{"formula": "a Si vacancy near the interface of nitrided SiO2 on the polar faces of 4H-SiC", "case": "3.8 Å into the 4H-SiC from interface 2, the C face, (000-1), of 4H-SiC against nitrided SiO2, at a site bonded to 4 C", "xc": "hybrid DFT (HSE06)", "remark": "one site in one model; the defect moves or rebonds away from this site; its rebonding leaves an atom further out short of a bond; this method missed its lab check", "effective Hubbard correlation energy U of the defect at charge +1 [eV]": 0.98, "effective Hubbard correlation energy U of the defect at charge 0 [eV]": -0.21}